Relaxed structures from a DFT study of P on Si's site near the interface of SiO2 on Si0.75Ge0.25(001) strained to Si

They can include metastable forms and reference structures, such as a clean host or a free molecule. Learned potentials proposed many of the starting structures, and made any amorphous part.

A periodic cell (Ge20H6O69PSi112, charge -1), relaxed in r2SCAN:
208
Lattice="10.8886 0 0 0 10.8886 0 0.5327 0.1803 30.2467" pbc="T T T"
O 2.83 8.198 0.144
O 8.338 2.707 0.243
Si 4.433 4.107 0.627
Si 1.675 7.098 0.588
Si 3.954 9.319 0.617
Si 1.296 1.289 0.711
Si 9.16 9.104 0.745
Si 7.265 1.557 0.755
Si 9.452 3.779 0.832
Si 7.468 7.379 0.756
Si 2.834 5.412 1.834
Si 5.594 8.206 1.938
Si 2.841 0.041 1.962
Si 8.332 5.524 1.966
Si 0.112 8.199 1.961
Si 5.699 2.762 2.051
Si 8.306 10.849 2.095
Si 0.056 2.612 2.178
Si 4.224 1.404 3.324
Si 1.514 4.077 3.314
Si 4.215 6.778 3.255
Si 1.482 9.556 3.337
Si 7.009 4.151 3.396
Si 9.711 6.808 3.375
Si 6.862 9.554 3.407
Si 9.622 1.282 3.52
Si 2.883 2.763 4.708
Ge 5.541 5.448 4.743
Si 2.879 8.174 4.652
Si 8.305 8.189 4.711
Si 8.318 2.758 4.783
Ge 0.15 5.414 4.762
Ge 0.135 10.823 4.838
Ge 5.517 10.913 4.79
Ge 1.541 6.842 6.133
Ge 6.949 6.844 6.147
Si 4.16 9.504 6.142
Ge 1.525 1.401 6.152
Ge 6.934 1.415 6.18
Si 4.193 4.083 6.158
Si 9.667 4.063 6.183
Si 9.616 9.484 6.191
Si 8.303 5.433 7.527
Si 2.871 5.452 7.546
Si 5.546 8.197 7.533
Si 11.007 8.162 7.536
Si 2.849 10.878 7.535
Si 11.018 2.729 7.563
Si 5.547 2.761 7.554
Si 8.297 10.891 7.551
Si 4.183 1.388 8.88
Si 9.638 1.375 8.927
Si 1.51 4.079 8.901
Si 6.942 4.09 8.908
Si 4.205 6.836 8.919
Si 9.649 6.8 8.884
Si 1.481 9.523 8.895
Si 6.917 9.54 8.9
Si 8.291 8.165 10.229
Si 2.877 2.75 10.28
Si 8.293 2.754 10.3
Ge 5.566 5.443 10.309
Ge 10.996 5.415 10.279
Si 2.847 8.205 10.287
Ge 5.525 10.916 10.277
Ge 10.996 10.866 10.309
Ge 1.522 1.393 11.694
Ge 6.887 1.424 11.714
Si 4.199 4.081 11.718
Si 9.636 4.086 11.713
Ge 1.503 6.801 11.688
Ge 6.974 6.834 11.715
Si 9.597 9.47 11.655
Si 4.169 9.569 11.693
Si 10.92 8.095 13.035
Si 5.553 8.233 13.018
Si 8.229 10.827 12.987
Si 11.02 2.753 13.055
Si 2.882 5.443 13.101
Si 8.325 5.443 13.136
Si 2.857 10.917 13.13
Si 5.533 2.798 13.172
Si 9.586 1.326 14.245
Si 1.412 9.449 14.304
Si 4.255 6.889 14.4
Si 6.91 9.514 14.43
Si 1.486 4.102 14.452
Si 6.95 4.152 14.543
Si 4.18 1.43 14.557
Si 9.634 6.805 14.563
Si 10.886 10.785 15.551
Si 8.356 2.659 15.725
Si 2.789 8.188 15.706
Si 2.989 2.992 15.912
Ge 5.757 5.77 15.9
Si 8.255 8.211 15.869
Ge 5.596 10.905 15.858
Ge 11.021 5.417 15.957
O 1.068 0.867 16.326
Si 7.269 1.144 17.149
Si 10.011 3.593 17.091
Si 4.15 4.609 17.077
Si 3.971 9.653 17.071
Si 9.439 9.79 17.072
Si 1.789 6.625 17.16
Si 0.799 2.011 17.447
O 2.303 2.64 17.416
Ge 6.977 7.145 17.581
O 2.991 5.629 17.659
H 3.118 10.685 17.708
O 8.376 10.919 17.652
O 4.85 3.867 18.339
O 6.66 1.92 18.445
O 10.174 9.076 18.368
H 9.495 3.625 18.464
O 1.166 7.351 18.488
Si 5.354 8.592 18.585
O 0.373 1.251 18.821
O 9.617 5.91 18.812
P 0.831 8.875 18.872
Si 6.166 3.325 19.097
O 7.351 4.387 19.11
Si 8.16 5.817 19.303
O 5.927 9.895 19.442
O 4.718 7.595 19.739
Si 10.912 1.461 20.38
O 0.541 8.614 20.452
O 5.702 3.044 20.608
O 9.319 1.322 20.7
O 0.566 2.902 20.814
O 7.903 6.18 20.918
Si 5.687 10.414 20.958
O 4.604 0.716 21.119
O 0.757 0.268 21.216
O 3.147 2.876 21.352
Si 4.672 7.671 21.355
Si 4.627 2.286 21.523
O 1.718 5.115 21.546
O 7.084 10.971 21.522
Si 11.07 9.691 21.609
Si 8.637 0.325 21.79
Si 1.712 3.501 21.769
O 3.15 7.386 21.817
O 5.143 9.152 21.823
O 9.455 9.812 21.756
O 5.61 6.575 22.069
Si 7.112 6.021 22.307
Si 2.402 6.167 22.551
O 7.029 4.478 22.838
O 5.171 2.516 23.038
O 0.816 9.242 23.015
O 8.775 0.965 23.267
O 1.287 3.086 23.275
O 3.497 5.285 23.36
O 7.743 6.899 23.537
O 1.364 6.753 23.639
Si 6.214 3.481 23.819
H 1.833 3.367 24.015
Si 0.667 8.112 24.154
O 10.017 7.792 24.44
Si 8.112 1.198 24.709
O 7.204 2.534 24.681
O 5.38 4.379 24.889
Si 3.954 5.124 24.884
Si 8.596 7.202 24.87
O 7.218 10.782 25.129
O 2.783 4.204 25.546
O 1.342 8.639 25.513
O 4.062 6.572 25.581
O 9.336 1.433 25.746
O 8.781 5.815 25.71
O 7.933 8.325 25.853
O 5.432 8.845 25.963
Si 6.897 9.542 26.128
H 2.835 10.604 26.082
O 0.78 2.688 26.382
Si 4.545 7.671 26.663
Si 2.142 9.447 26.657
Si 2.058 3.566 26.838
Si 10.171 2.242 26.857
O 9.376 3.62 27.201
Si 8.993 5.202 27.19
O 3.24 8.407 27.287
O 3.137 2.616 27.575
O 5.305 4.162 27.646
O 6.956 10.177 27.633
O 1.645 4.779 27.816
O 5.402 6.851 27.782
O 1.1 9.977 27.781
O 10.201 6.038 27.911
O 5.4 1.45 27.958
O 7.617 5.385 28.016
O 10.359 1.209 28.102
Si 4.593 2.822 28.241
Si 6.04 5.457 28.318
Si 6.182 0.23 28.701
Si 0.593 5.538 28.776
Si 11.031 10.788 28.798
O 9.925 9.766 29.413
O 1.395 6.743 29.499
O 5.125 10.197 29.519
H 7.72 7.326 29.567
O 7.243 0.933 29.691
O 4.447 3.116 29.83
O 10.923 4.47 29.846
O 5.803 5.357 29.928
H 2.358 2.425 29.981
O 0.972 0.363 30.101

A periodic cell (Ge20H6O69PSi112, net moment 1 μB), relaxed in r2SCAN:
208
Lattice="10.8886 0 0 0 10.8886 0 0.5327 0.1803 30.2467" pbc="T T T"
O 2.824 8.207 0.144
O 8.335 2.719 0.242
Si 1.669 7.112 0.603
Si 3.944 9.326 0.637
Si 1.305 1.29 0.718
Si 4.423 4.12 0.656
Si 7.263 1.576 0.774
Si 9.453 3.784 0.839
Si 7.47 7.39 0.769
Si 9.16 9.116 0.759
Si 2.824 5.423 1.851
Si 5.591 8.213 1.946
Si 2.841 0.047 1.981
Si 8.338 5.532 1.972
Si 0.11 8.213 1.977
Si 5.699 2.779 2.071
Si 8.303 10.859 2.104
Si 0.052 2.608 2.179
Si 4.226 1.415 3.335
Si 1.51 4.075 3.317
Si 4.212 6.789 3.264
Si 7.016 4.165 3.409
Si 9.711 6.817 3.382
Si 1.482 9.565 3.353
Si 6.861 9.56 3.413
Si 9.617 1.29 3.531
Si 2.884 2.772 4.711
Ge 5.54 5.459 4.749
Si 2.878 8.181 4.659
Si 8.306 8.198 4.709
Ge 5.514 0.028 4.796
Si 8.318 2.769 4.789
Ge 0.145 5.414 4.762
Ge 0.131 10.832 4.848
Ge 1.541 6.843 6.135
Si 4.157 9.509 6.148
Ge 1.528 1.411 6.158
Ge 6.934 1.422 6.184
Si 4.194 4.09 6.16
Si 9.667 4.069 6.189
Ge 6.953 6.856 6.153
Si 9.612 9.486 6.194
Si 8.305 5.437 7.527
Si 2.87 5.451 7.545
Si 5.542 8.204 7.534
Si 11 8.161 7.533
Si 2.847 10.879 7.536
Si 8.294 10.891 7.549
Si 11.015 2.735 7.563
Si 5.543 2.767 7.553
Si 4.182 1.391 8.877
Si 9.634 1.382 8.916
Si 1.512 4.077 8.899
Si 6.949 4.09 8.9
Si 4.199 6.843 8.911
Si 9.646 6.804 8.887
Si 1.477 9.52 8.886
Si 6.916 9.544 8.9
Si 8.287 8.169 10.22
Si 2.874 2.745 10.271
Si 8.294 2.753 10.285
Ge 5.559 5.44 10.286
Ge 10.994 5.408 10.271
Si 2.845 8.21 10.269
Ge 5.519 10.918 10.271
Ge 10.982 10.86 10.29
Si 9.582 9.478 11.648
Ge 1.521 1.377 11.678
Ge 6.887 1.43 11.709
Si 4.206 4.071 11.696
Si 9.641 4.068 11.703
Ge 1.511 6.801 11.674
Ge 6.96 6.839 11.697
Si 4.15 9.579 11.681
Si 11.019 2.724 13.04
Si 10.92 8.113 12.995
Si 5.528 8.241 12.993
Si 8.215 10.822 12.983
Si 2.898 5.428 13.066
Si 8.309 5.424 13.089
Si 2.85 10.911 13.131
Si 5.511 2.788 13.16
Si 9.588 1.296 14.246
Si 1.408 9.434 14.3
Si 1.546 4.05 14.401
Si 4.239 6.893 14.373
Si 6.852 9.539 14.418
Si 6.951 4.131 14.505
Si 9.623 6.808 14.469
Si 4.16 1.438 14.563
Si 10.887 10.755 15.558
Si 8.351 2.644 15.696
Si 2.785 8.181 15.703
Ge 11.042 5.397 15.785
Ge 5.726 5.732 15.842
Si 8.241 8.21 15.771
Ge 5.555 10.925 15.903
Si 3.001 2.983 15.952
O 1.047 0.87 16.324
Si 10.047 3.615 16.977
Si 9.376 9.764 17.021
Si 4.16 4.621 17.102
Si 1.769 6.562 17.057
Si 3.933 9.63 17.108
Si 7.282 1.156 17.15
Si 0.784 2.013 17.438
O 2.291 2.626 17.459
Ge 6.891 7.205 17.473
O 2.961 5.625 17.682
O 8.353 10.883 17.669
H 3.007 10.544 17.834
H 9.636 3.997 18.344
O 6.797 2.029 18.45
O 4.982 4.002 18.374
O 0.988 7.239 18.427
O 9.974 8.918 18.418
Si 5.315 8.579 18.618
O 11.165 1.234 18.77
Si 6.297 3.421 19.101
O 7.523 4.507 19.15
P 10.58 7.683 19.1
O 9.601 6.494 19.151
Si 7.936 6.07 19.359
O 5.933 9.852 19.481
O 4.735 7.539 19.764
Si 10.899 1.234 20.352
O 10.976 8.099 20.531
O 5.848 3.122 20.609
O 9.315 1.164 20.736
O 0.669 2.567 20.947
O 0.67 10.728 20.905
O 4.639 0.801 21.024
O 7.798 6.362 20.961
Si 5.618 10.411 20.973
O 3.259 2.98 21.239
Si 4.556 7.667 21.373
Si 4.719 2.358 21.469
Si 10.889 9.416 21.554
O 7.014 10.892 21.612
O 1.578 4.944 21.684
O 3.039 7.234 21.735
Si 8.577 0.225 21.846
Si 1.789 3.323 21.828
O 4.896 9.203 21.789
O 9.312 9.659 21.783
O 5.552 6.687 22.176
Si 7.048 6.131 22.402
Si 2.354 6.04 22.592
O 7.016 4.569 22.843
O 0.769 9.048 22.895
O 5.223 2.548 22.996
O 8.795 0.872 23.297
O 1.564 2.78 23.327
O 3.517 5.222 23.357
O 7.745 6.986 23.586
O 1.376 6.665 23.711
Si 6.243 3.51 23.815
H 2.013 3.192 24.075
Si 0.685 8.049 24.173
O 10.044 7.754 24.511
O 7.269 2.558 24.615
Si 8.125 1.19 24.732
O 5.397 4.364 24.898
Si 3.965 5.104 24.902
Si 8.597 7.229 24.947
O 7.19 10.812 25.159
O 1.409 8.723 25.422
O 2.793 4.191 25.556
O 4.079 6.571 25.552
O 8.728 5.82 25.743
O 9.35 1.438 25.751
O 7.962 8.38 25.899
O 5.442 8.839 25.959
H 2.878 10.643 26.134
Si 6.886 9.568 26.168
O 0.772 2.712 26.39
Si 4.546 7.667 26.657
Si 2.16 9.474 26.651
Si 10.172 2.249 26.879
Si 2.051 3.581 26.864
O 9.357 3.619 27.204
Si 8.975 5.199 27.226
O 3.228 8.393 27.257
O 3.119 2.628 27.604
O 5.281 4.175 27.655
O 1.068 9.962 27.739
O 6.935 10.197 27.662
O 1.64 4.816 27.807
O 5.4 6.851 27.772
O 10.191 6.043 27.913
O 5.386 1.465 27.966
O 7.602 5.375 28.05
O 10.365 1.21 28.108
Si 4.579 2.833 28.268
Si 6.022 5.46 28.343
Si 6.16 0.252 28.733
Si 0.586 5.553 28.79
Si 11.041 10.783 28.798
O 9.936 9.774 29.424
O 1.382 6.758 29.512
O 5.101 10.215 29.534
H 7.719 7.338 29.579
O 7.227 0.956 29.71
O 10.917 4.468 29.837
O 4.449 3.125 29.852
O 5.777 5.377 29.945
H 2.362 2.448 30.007
O 1.028 0.356 30.066

A periodic cell (Ge20H6O69PSi112, net moment 1 μB), relaxed in r2SCAN:
208
Lattice="10.8886 0 0 0 10.8886 0 0.5327 0.1803 30.2467" pbc="T T T"
O 2.821 8.2 0.148
O 8.328 2.716 0.246
Si 4.415 4.119 0.639
Si 1.664 7.106 0.598
Si 3.942 9.322 0.626
Si 1.296 1.276 0.695
Si 9.16 9.111 0.75
Si 7.254 1.569 0.761
Si 9.448 3.778 0.838
Si 7.467 7.385 0.76
Si 2.82 5.418 1.845
Si 5.59 8.209 1.939
Si 2.837 0.046 1.969
Si 8.334 5.53 1.969
Si 0.109 8.211 1.973
Si 5.694 2.777 2.058
Si 8.299 10.857 2.095
Si 0.05 2.596 2.17
Si 4.223 1.413 3.326
Si 1.505 4.069 3.31
Si 4.211 6.783 3.258
Si 1.481 9.565 3.347
Si 7.01 4.161 3.4
Si 9.71 6.814 3.379
Si 6.86 9.557 3.407
Si 9.617 1.284 3.524
Si 2.884 2.771 4.71
Ge 5.543 5.459 4.745
Si 2.881 8.183 4.655
Si 8.307 8.198 4.713
Ge 5.519 0.032 4.789
Si 8.32 2.768 4.784
Ge 0.151 5.416 4.758
Ge 0.134 10.833 4.843
Ge 1.544 6.845 6.129
Ge 6.953 6.852 6.148
Si 4.164 9.513 6.143
Ge 1.528 1.409 6.154
Ge 6.938 1.423 6.178
Si 4.198 4.092 6.158
Si 9.671 4.072 6.182
Si 9.62 9.492 6.193
Si 8.313 5.444 7.525
Si 2.879 5.464 7.544
Si 5.554 8.21 7.532
Si 11.016 8.17 7.532
Si 2.856 10.889 7.534
Si 8.303 10.903 7.55
Si 0.136 2.742 7.561
Si 5.557 2.773 7.552
Si 4.194 1.399 8.876
Si 9.647 1.389 8.922
Si 1.52 4.09 8.898
Si 6.958 4.099 8.905
Si 4.214 6.848 8.916
Si 9.658 6.815 8.882
Si 1.492 9.529 8.893
Si 6.926 9.554 8.899
Si 8.3 8.181 10.228
Si 2.891 2.761 10.274
Si 8.309 2.765 10.303
Ge 11.013 5.435 10.271
Ge 5.582 5.456 10.297
Si 2.869 8.223 10.289
Ge 5.536 10.931 10.275
Ge 11.006 10.877 10.297
Si 9.607 9.492 11.648
Ge 1.544 1.391 11.679
Ge 6.9 1.432 11.716
Si 4.226 4.089 11.703
Si 9.659 4.107 11.703
Ge 1.528 6.815 11.682
Ge 6.975 6.854 11.709
Si 4.189 9.591 11.702
Si 11.054 2.766 13.024
Si 10.951 8.13 13.012
Si 5.574 8.26 13.034
Si 8.238 10.836 12.996
Si 2.93 5.463 13.083
Si 8.331 5.462 13.113
Si 2.876 10.935 13.141
Si 5.541 2.803 13.173
Si 9.611 1.355 14.212
Si 1.43 9.468 14.316
Si 1.571 4.078 14.405
Si 4.266 6.922 14.414
Si 6.959 4.17 14.521
Si 9.655 6.834 14.504
Si 6.925 9.53 14.47
Si 4.196 1.443 14.582
Si 10.913 10.842 15.526
Si 8.358 2.669 15.687
Si 2.783 8.194 15.742
Ge 11.078 5.417 15.792
Ge 5.775 5.779 15.892
Si 8.342 8.244 15.883
Ge 5.59 10.918 15.911
Si 3.034 3.011 15.962
O 1.103 0.931 16.289
Si 10.06 3.631 16.954
Si 7.3 1.171 17.146
Si 4.183 4.656 17.123
Si 1.753 6.589 17.124
Si 3.998 9.604 17.131
Si 9.51 9.86 17.079
Si 0.808 2.047 17.43
O 2.312 2.673 17.459
Ge 7.031 7.164 17.564
O 2.98 5.65 17.683
O 8.396 10.942 17.66
H 3.099 10.532 17.876
H 9.622 3.977 18.315
O 6.748 2.012 18.43
O 4.986 4.022 18.392
O 0.955 7.188 18.447
O 10.385 9.26 18.355
Si 5.391 8.54 18.643
O 11.167 1.285 18.751
P 10.429 7.673 18.983
Si 6.278 3.394 19.126
O 7.532 4.423 19.198
O 9.714 6.164 19.339
Si 8.076 5.944 19.434
O 5.954 9.838 19.503
O 4.77 7.51 19.773
Si 10.865 1.224 20.331
O 10.847 8.078 20.465
O 5.801 3.068 20.617
O 9.273 1.171 20.7
O 0.615 10.715 20.872
O 4.584 0.759 21.028
O 0.624 2.548 20.96
O 7.748 6.314 20.993
Si 5.601 10.396 20.989
O 3.213 2.945 21.252
Si 4.552 7.64 21.379
Si 4.668 2.314 21.478
Si 10.817 9.374 21.464
O 6.972 10.935 21.637
O 1.55 4.926 21.673
O 3.026 7.214 21.711
Si 8.549 0.241 21.828
Si 1.743 3.307 21.83
O 4.898 9.174 21.799
O 9.253 9.67 21.767
O 5.516 6.659 22.217
Si 7.012 6.094 22.423
Si 2.324 6.03 22.565
O 0.704 9.015 22.818
O 6.976 4.529 22.862
O 5.177 2.506 23.006
O 8.783 0.9 23.279
O 1.516 2.784 23.339
O 3.48 5.205 23.343
O 7.706 6.947 23.615
O 1.36 6.664 23.694
Si 6.197 3.47 23.822
H 1.972 3.209 24.073
Si 0.652 8.054 24.112
O 10.024 7.745 24.506
O 7.219 2.525 24.638
Si 8.112 1.179 24.716
O 5.348 4.328 24.903
Si 3.933 5.096 24.881
Si 8.586 7.207 24.947
O 7.205 10.779 25.145
O 1.384 8.755 25.354
O 4.072 6.562 25.53
O 2.755 4.202 25.557
O 9.329 1.44 25.748
O 8.739 5.8 25.748
O 7.947 8.344 25.92
O 5.43 8.836 25.955
H 2.859 10.652 26.116
Si 6.884 9.547 26.157
O 0.75 2.708 26.404
Si 4.522 7.662 26.63
Si 2.131 9.474 26.597
Si 10.148 2.243 26.878
Si 2.032 3.579 26.86
O 9.337 3.608 27.233
Si 8.96 5.19 27.231
O 3.193 8.387 27.213
O 3.106 2.627 27.598
O 5.271 4.171 27.654
O 1.044 9.949 27.705
O 6.928 10.19 27.651
O 1.631 4.809 27.818
O 5.362 6.851 27.767
O 10.171 6.033 27.937
O 5.375 1.461 27.964
O 7.583 5.386 28.048
O 10.342 1.198 28.108
Si 4.567 2.831 28.256
Si 6.002 5.467 28.328
Si 6.155 0.246 28.716
Si 0.577 5.547 28.792
Si 11.034 10.77 28.772
O 9.935 9.761 29.419
O 1.371 6.756 29.515
O 5.099 10.21 29.529
H 7.718 7.332 29.571
O 7.22 0.948 29.702
O 4.438 3.12 29.846
O 10.926 4.464 29.855
O 5.76 5.383 29.937
O 1.032 0.339 30.041
H 2.355 2.443 29.996

A periodic cell (Ge20H6O69PSi112, net moment 1 μB), relaxed in r2SCAN:
208
Lattice="10.8886 0 0 0 10.8886 0 0.5327 0.1803 30.2467" pbc="T T T"
O 2.847 8.203 0.148
O 8.352 2.715 0.247
Si 4.441 4.097 0.641
Si 1.696 7.104 0.596
Si 3.971 9.322 0.623
Si 1.307 1.276 0.703
Si 7.285 1.56 0.758
Si 7.48 7.375 0.759
Si 9.176 9.09 0.753
Si 9.466 3.777 0.853
Si 2.849 5.415 1.838
Si 5.61 8.208 1.937
Si 2.861 0.048 1.96
Si 8.345 5.527 1.97
Si 0.132 8.201 1.968
Si 5.716 2.759 2.056
Si 8.329 10.85 2.089
Si 0.076 2.604 2.179
Si 4.24 1.409 3.322
Si 1.527 4.08 3.307
Si 4.23 6.784 3.252
Si 1.499 9.566 3.334
Si 7.022 4.157 3.395
Si 9.727 6.813 3.372
Si 6.879 9.562 3.396
Si 9.638 1.283 3.52
Si 2.897 8.186 4.644
Si 2.901 2.775 4.698
Ge 5.558 5.459 4.736
Si 8.324 8.203 4.697
Ge 5.536 0.032 4.779
Si 8.337 2.769 4.775
Ge 0.168 5.421 4.75
Ge 0.154 10.832 4.835
Ge 1.541 1.419 6.138
Si 4.208 4.098 6.145
Ge 1.556 6.854 6.117
Ge 6.967 6.863 6.128
Si 4.178 9.519 6.128
Ge 6.948 1.428 6.166
Si 9.684 4.081 6.169
Si 9.631 9.496 6.179
Si 0.15 2.753 7.545
Si 5.564 2.778 7.535
Si 2.889 5.471 7.528
Si 8.325 5.461 7.504
Si 0.136 8.177 7.517
Si 5.569 8.217 7.512
Si 2.869 10.9 7.513
Si 8.314 10.909 7.532
Si 4.197 1.41 8.862
Si 9.655 1.402 8.896
Si 1.529 4.103 8.884
Si 6.963 4.117 8.87
Si 9.667 6.826 8.869
Si 4.226 6.858 8.89
Si 1.5 9.545 8.863
Si 6.936 9.563 8.88
Si 2.874 8.235 10.247
Si 8.313 8.198 10.213
Si 2.894 2.775 10.263
Si 8.314 2.791 10.258
Ge 11.019 5.446 10.259
Ge 5.588 5.464 10.268
Ge 5.542 10.939 10.252
Ge 11.02 10.897 10.266
Ge 1.537 6.841 11.649
Si 9.623 9.526 11.621
Ge 1.533 1.413 11.668
Ge 6.897 1.475 11.662
Si 4.228 4.111 11.683
Si 9.657 4.109 11.679
Ge 6.986 6.856 11.674
Si 4.18 9.598 11.665
Si 8.254 10.91 12.931
Si 11.03 2.772 13.027
Si 10.973 8.165 12.981
Si 5.562 8.25 12.975
Si 5.547 2.824 13.143
Si 2.916 5.479 13.056
Si 8.339 5.466 13.085
Si 2.875 10.95 13.107
Si 9.585 1.38 14.252
Si 1.437 9.504 14.307
Si 6.916 9.59 14.32
Si 1.541 4.107 14.383
Si 9.686 6.845 14.445
Si 4.265 6.922 14.378
Si 4.186 1.464 14.539
Si 6.976 4.168 14.501
Si 10.914 10.863 15.546
Si 2.81 8.224 15.702
Si 8.357 8.343 15.671
Si 8.355 2.715 15.761
Ge 11.089 5.464 15.807
Ge 5.762 5.751 15.849
Ge 5.616 10.927 15.804
Si 2.996 3.022 15.913
O 1.036 1.014 16.309
Si 10.038 3.738 17.037
Si 9.472 9.85 17.036
Si 7.255 1.145 17.131
Si 4.161 4.629 17.085
Si 1.799 6.638 17.11
Si 4.029 9.664 17.055
Ge 6.989 7.335 17.297
O 2.293 2.725 17.432
Si 0.781 2.116 17.475
O 3.005 5.667 17.649
O 8.368 10.926 17.63
H 3.183 10.679 17.734
O 10.154 9.088 18.334
O 6.566 1.829 18.443
O 4.85 3.879 18.351
H 9.602 4.198 18.371
O 8.234 6.563 18.434
O 1.017 7.27 18.42
Si 5.377 8.604 18.616
O 11.215 1.314 18.812
P 0.796 8.819 18.843
Si 6.081 3.204 19.138
O 7.351 4.197 19.231
O 5.961 9.871 19.493
Si 7.452 5.781 19.619
O 4.713 7.595 19.729
Si 10.878 1.44 20.388
O 0.485 8.558 20.414
O 5.578 2.936 20.63
O 9.288 1.29 20.708
O 0.521 2.871 20.868
Si 5.692 10.359 21.022
O 8.061 5.95 21.14
O 0.732 0.211 21.159
O 4.553 0.604 21.188
Si 4.71 7.6 21.358
O 3.071 2.752 21.472
Si 4.556 2.172 21.604
O 1.727 5.056 21.586
Si 11.039 9.643 21.584
O 7.063 10.969 21.584
Si 8.625 0.304 21.824
O 3.189 7.304 21.805
O 9.428 9.781 21.754
Si 1.659 3.448 21.851
O 5.201 9.061 21.86
O 5.67 6.492 22.028
Si 7.12 5.92 22.473
Si 2.432 6.112 22.577
O 6.978 4.385 22.97
O 0.803 9.183 22.974
O 5.149 2.401 23.095
O 8.8 0.948 23.292
O 1.183 3.083 23.349
O 3.535 5.238 23.38
O 1.403 6.728 23.654
O 7.685 6.848 23.673
Si 6.163 3.357 23.92
H 1.705 3.372 24.105
Si 0.67 8.079 24.147
O 10.019 7.734 24.416
Si 8.141 1.13 24.75
O 7.172 2.423 24.76
Si 3.935 5.071 24.924
O 5.312 4.242 24.975
Si 8.627 7.155 24.953
O 7.292 10.68 25.131
O 1.329 8.644 25.495
O 2.711 4.21 25.555
O 4.102 6.524 25.595
O 8.84 5.754 25.748
O 9.36 1.399 25.777
O 7.997 8.268 25.96
O 5.482 8.79 25.972
H 2.848 10.586 26.064
Si 6.942 9.485 26.173
O 0.78 2.666 26.43
Si 2.152 9.432 26.643
Si 4.567 7.639 26.673
Si 10.176 2.208 26.904
Si 2.055 3.549 26.875
Si 9.017 5.162 27.243
O 9.374 3.577 27.261
O 3.25 8.382 27.255
O 3.166 2.607 27.565
O 5.326 4.158 27.675
O 6.974 10.167 27.652
O 5.409 6.838 27.814
O 1.123 9.96 27.778
O 1.673 4.759 27.863
O 10.222 6.01 27.946
O 5.422 1.448 27.966
O 7.633 5.382 28.042
O 10.366 1.173 28.141
Si 4.611 2.816 28.255
Si 6.057 5.45 28.35
Si 6.199 0.228 28.713
Si 0.62 5.53 28.812
Si 11.054 10.75 28.813
O 9.95 9.722 29.416
O 1.415 6.751 29.509
O 5.137 10.198 29.524
H 7.734 7.329 29.569
O 7.264 0.931 29.698
O 4.447 3.109 29.843
H 2.344 2.401 29.949
O 10.958 4.469 29.886
O 5.823 5.349 29.958
O 0.995 0.319 30.12
